Within r2SCAN+U, orthorhombic SrFe₃(PO₄)₃ (space group Imma) (at 600 kelvin) is found to have a median free path ℓ of the phonons that carry heat of 12 nm, a median group velocity of heat-carrying phonons of 3.2 km s⁻¹ and a thermal-conductivity-weighted median phonon lifetime of 3.1 ps.
Within r²SCAN, tetragonal Li₃CuO₃ (space group P4₂/mnm) (at 300 kelvin) is found to have a frequency at which the normalised accumulated lattice thermal conductivity for 100 nm crystallites reaches 50% of 82 1/cm and a frequency at which the normalised accumulated lattice thermal conductivity for 100 nm crystallites reaches 90% of 345 1/cm.